* dissociation of adsorbed Si3H8 into adsorbed SiH3SiH2 and SiH3 on the Si-terminated (112) surface of tetragonal MoSi2 carrying 5.6 I atoms per nm², simulation cell of 1.24 nm² in the surface plane: harmonic transition-state theory on optB88-vdW//rev-vdW-DF2 (remark: the same calculation in rev-vdW-DF2 missed its lab check on clean surfaces' barriers; the surface itself rearranges; the barrier may be far too high, as the path may not begin at the reactant's lowest pose; the layer rearranges into a higher form than its reference, and a lower one may exist; the search may have missed a lower arrangement of the layer; only an estimate, as no saddle converged) base-10 logarithm of the forward reaction rate constant in s⁻¹ at 200 °C -17.0, base-10 logarithm of the forward reaction rate constant in s⁻¹ at 300 °C -12.2, base-10 logarithm of the forward reaction rate constant in s⁻¹ at 400 °C -8.8
* loss of one I atom from adsorbed CH3CH2I to the Mo(110) surface, leaving C2H5* and I*, at a CH2CHCH2 precoverage of 2.7 per nm², simulation cell of 1.12 nm² in the surface plane: harmonic transition-state theory on optB88-vdW//rev-vdW-DF2 (remark: the same calculation in rev-vdW-DF2 missed its lab check on clean surfaces' barriers) base-10 logarithm of the forward reaction rate constant in s⁻¹ at 200 °C 10.9, base-10 logarithm of the forward reaction rate constant in s⁻¹ at 300 °C 11.2, base-10 logarithm of the forward reaction rate constant in s⁻¹ at 400 °C 11.5, log10 k_b (s⁻¹ per site, unit coverages) at 300 °C -5.3
* reaction Ni(iPr-dad)2* → Ni(iPr-dad)* + iPr-dad* on Ni/Si-terminated NiSi(111) precovered with 3.9 Cl per nm², 1.54 nm² cell, iPr-dad: 1,4-diisopropyl-1,4-diazabutadiene: harmonic transition-state theory on RPBE//rev-vdW-DF2 (remark: includes a transfer of charge that depends on the cell, and is probably overstated; the search may have missed a lower arrangement of the layer; may be too fast, as any rise to the separated fragments isn't counted; the reactant is unbound in this method, so this means little) base-10 logarithm of the forward reaction rate constant in s⁻¹ at 200 °C -3.7, base-10 logarithm of the forward reaction rate constant in s⁻¹ at 300 °C -0.6, base-10 logarithm of the forward reaction rate constant in s⁻¹ at 400 °C 1.6
* elementary dissociation Al(CH3CH(CH2)CH3)3* → Al(CH3CH(CH2)CH3)2* + CH3CH(CH2)CH3* on NiAl(100) terminated by Al: harmonic transition-state theory on optB88-vdW//rev-vdW-DF2 (remark: the same calculation in rev-vdW-DF2 missed its lab check on barriers) base-10 logarithm of the forward reaction rate constant in s⁻¹ at 200 °C 12.4, base-10 logarithm of the forward reaction rate constant in s⁻¹ at 300 °C 12.4, base-10 logarithm of the forward reaction rate constant in s⁻¹ at 400 °C 12.5, log10 k_b (s⁻¹ per site, unit coverages) at 300 °C 3.6, log10 γ at 300 °C, γ = reaction probability per gas-surface collision 0.0
* the reaction RuOF4* → RuOF3* + F* on Ru(0001) precovered with 5.9 CH3 per nm², 1.02 nm² cell: harmonic transition-state theory on RPBE//rev-vdW-DF2 (remark: the saddle has no imaginary mode on a rigid slab; may be too fast, as any rise to the separated fragments isn't counted) base-10 logarithm of the forward reaction rate constant in s⁻¹ at 200 °C 9.0, base-10 logarithm of the forward reaction rate constant in s⁻¹ at 300 °C 9.7, base-10 logarithm of the forward reaction rate constant in s⁻¹ at 400 °C 10.3
* elementary step CH3CNCH2* → CH3CNCH* + H* at the Co/Si-terminated (110) surface of CoSi2: harmonic transition-state theory on optB88-vdW//rev-vdW-DF2 (remark: the same calculation in rev-vdW-DF2 missed its lab check on barriers) base-10 logarithm of the forward reaction rate constant in s⁻¹ at 200 °C 3.9, base-10 logarithm of the forward reaction rate constant in s⁻¹ at 300 °C 5.5, base-10 logarithm of the forward reaction rate constant in s⁻¹ at 400 °C 6.6, log10 k_b (s⁻¹ per site, unit coverages) at 300 °C 8.6
* reaction Ir(EtCp)(cod)* → Ir(cyclo[C(CHCH3)CHCHCHCH])(cod)* + H* on Ir(211) precovered with 7.7 O per nm², 1.82 nm² cell, cod: 1,5-cyclooctadiene: harmonic transition-state theory on RPBE//rev-vdW-DF2 (remark: may be too fast, as any rise to the separated fragments isn't counted) base-10 logarithm of the forward reaction rate constant in s⁻¹ at 200 °C 0.5, base-10 logarithm of the forward reaction rate constant in s⁻¹ at 300 °C 2.7, base-10 logarithm of the forward reaction rate constant in s⁻¹ at 400 °C 4.2
* decomposition of the NH adsorbate to H and N adatoms on rhodium (100): harmonic transition-state theory on rev-vdW-DF2 (remark: this method missed its lab check on barriers) base-10 logarithm of the forward reaction rate constant in s⁻¹ at 200 °C 0.4, base-10 logarithm of the forward reaction rate constant in s⁻¹ at 300 °C 2.7, base-10 logarithm of the forward reaction rate constant in s⁻¹ at 400 °C 4.3, log10 k_b (s⁻¹ per site, unit coverages) at 300 °C 2.8
* elementary step RhCl(CO)2* → Rh(CO)2* + Cl* on RhAl(110) (Al/Rh termination, CH3CH(CH2)CH3 precoverage 3.0 nm⁻²), simulation cell of 1.01 nm² in the surface plane: harmonic transition-state theory on r²SCAN+rVV10//rev-vdW-DF2 (remark: the same calculation in rev-vdW-DF2 missed its lab check on clean surfaces' barriers; may be too fast, as any rise to the separated fragments isn't counted) base-10 logarithm of the forward reaction rate constant in s⁻¹ at 200 °C 11.2, base-10 logarithm of the forward reaction rate constant in s⁻¹ at 300 °C 11.7, base-10 logarithm of the forward reaction rate constant in s⁻¹ at 400 °C 12.0, log10(reaction probability per collision from the gas) at 300 °C, site blocking by the layer ignored 0.0
* adsorbed Si(CH3)2(CHCH2) splitting into adsorbed Si(CH3)(CHCH2) and CH3 on θ-CuAl2(101) (Al/Cu-terminated): harmonic transition-state theory on r²SCAN+rVV10//rev-vdW-DF2 (remark: the same calculation in rev-vdW-DF2 missed its lab check on barriers) base-10 logarithm of the forward reaction rate constant in s⁻¹ at 200 °C 3.1, base-10 logarithm of the forward reaction rate constant in s⁻¹ at 300 °C 4.8, base-10 logarithm of the forward reaction rate constant in s⁻¹ at 400 °C 6.0
* reaction Co(acac)3* → Co(CH3C(O)CHC(CH2)O)(acac)2* + H* on Co/Si-terminated CoSi(100) precovered with 14.1 Si per nm², 1.56 nm² cell, acac: acetylacetonate: harmonic transition-state theory on optB88-vdW//rev-vdW-DF2 (remark: the same calculation in rev-vdW-DF2 missed its lab check on clean surfaces' barriers; the surface itself rearranges; may be too fast, as any rise to the separated fragments isn't counted) base-10 logarithm of the forward reaction rate constant in s⁻¹ at 200 °C 3.7, base-10 logarithm of the forward reaction rate constant in s⁻¹ at 300 °C 5.5, base-10 logarithm of the forward reaction rate constant in s⁻¹ at 400 °C 6.8, log10 γ at 300 °C, γ = reaction probability per gas-surface collision -5.4
* dissociation step *Zn(C2H5)2 → *Zn(C2H5) + *C2H5 on the (111) facet of Pt: harmonic transition-state theory on r²SCAN+rVV10//rev-vdW-DF2 (remark: the same calculation in rev-vdW-DF2 missed its lab check on barriers; it probably has a faster way to split; the saddle is mainly another motion than the bond's breaking) base-10 logarithm of the forward reaction rate constant in s⁻¹ at 200 °C 12.4, base-10 logarithm of the forward reaction rate constant in s⁻¹ at 300 °C 12.4, base-10 logarithm of the forward reaction rate constant in s⁻¹ at 400 °C 12.4, log10 k_b (s⁻¹ per site, unit coverages) at 300 °C 0.2, log10 γ at 300 °C, γ = reaction probability per gas-surface collision 0.0